According to HSE06+D3(BJ), the oxygen-vacancy–fluorine complex near the interface of amorphous-Al₂O₃-capped monolayer WSe₂ (a-Al₂O₃ side of interface 1, d = 1.7 Å) (remark: one site in one model; this method missed its lab check) has a Fermi level at the +1/0 charge-state crossover, relative to the monolayer WSe₂ VBM of 1.63 eV.